DFT results

## rhombohedral BaNb$_{2}$V$_{2}$O$_{11}$(01$\bar{1}$2) surface in #166, top layer a half layer of O, then O, from the bulk band edges
HSE results
electron affinity χ: 6.3 eV

## monoclinic Sr$_{3}$P$_{3}$N$_{7}$ in #13, N–P antisite pair, charge: 0
r²SCAN results
defect formation energy E$_{form}$ of a closely spaced antisite pair: 7.98 eV